Calculated properties

DFT (r2SCAN) predicts that a Zn atom (bonded to 4 O; 3.98 Å from the defect) at an O vacancy holding two H (charge 0; as two H on metals; the missing O was bonded to 2 Ga and 1 Zn; nearest metals Ga at 1.7 Å, Ga at 1.9 Å, Zn at 2.0 Å, Zn at 3.8 Å and In at 3.9 Å) in non-crystalline InGaZnO4 (remark: such values missed their lab check; a learned potential made the glass) has a C_Q(⁶⁷Zn) of -12.0 MHz and an electric field gradient asymmetry parameter of 0.36.